Calculated properties

Crystal  Space group  Functional  Remark  Result
HfP2S8  C2/m  r²SCAN+rVV10  -  layer thickness between outermost nuclei 3.31 Å; layer spacing in the crystal 5.03 Å; shortest contact between layers 3.63 Å
AlH8N4Rb  P4/n  r²SCAN+rVV10  -  layer thickness between outermost nuclei 4.22 Å; layer strain when freed -0.5 %; layer spacing in the crystal 5.16 Å; shortest contact between layers 2.13 Å
lanthanum oxynitrate  Pcca  r²SCAN+rVV10  -  layer thickness between outermost nuclei 9.30 Å; layer spacing in the crystal 9.02 Å; shortest contact between layers 2.89 Å
C20H20CdN2O8  P-1  r²SCAN+rVV10  -  layer thickness between outermost nuclei 5.66 Å; layer spacing in the crystal 4.23 Å; shortest contact between layers 1.83 Å
ZrTiS4  C2/m  r²SCAN+rVV10  -  layer thickness between outermost nuclei 2.89 Å; layer strain when freed 0.0 %; layer spacing in the crystal 5.80 Å; shortest contact between layers 3.53 Å
BaRhSi  P4/nmm  r²SCAN+rVV10  -  layer thickness between outermost nuclei 5.70 Å; layer strain when freed 0.0 %; layer spacing in the crystal 9.83 Å; shortest contact between layers 4.97 Å
B2BaH14N2  Pnc2  r²SCAN+rVV10  -  layer thickness between outermost nuclei 6.18 Å; layer spacing in the crystal 6.65 Å; shortest contact between layers 1.98 Å
AuBa6Pt2  P-31m  r²SCAN+rVV10  -  layer thickness between outermost nuclei 3.33 Å; layer strain when freed 0.6 %; layer spacing in the crystal 7.55 Å; shortest contact between layers 4.80 Å
BCoLa  P4/nmm  r²SCAN+rVV10  -  layer thickness between outermost nuclei 4.78 Å; layer strain when freed -0.5 %; layer spacing in the crystal 8.34 Å; shortest contact between layers 4.34 Å
Cs3OF  P21/m  r²SCAN+rVV10  The free layer's ionisation energy lies outside the usual range, so it may be wrong  layer thickness between outermost nuclei 6.42 Å; layer spacing in the crystal 9.25 Å; shortest contact between layers 3.91 Å
ClCuP4Se3  P21/c  r²SCAN+rVV10  -  layer thickness between outermost nuclei 9.88 Å; layer spacing in the crystal 12.10 Å; shortest contact between layers 3.37 Å
NRhSr6  C2/m  r²SCAN+rVV10  -  layer thickness between outermost nuclei 3.64 Å; layer spacing in the crystal 6.31 Å; shortest contact between layers 4.40 Å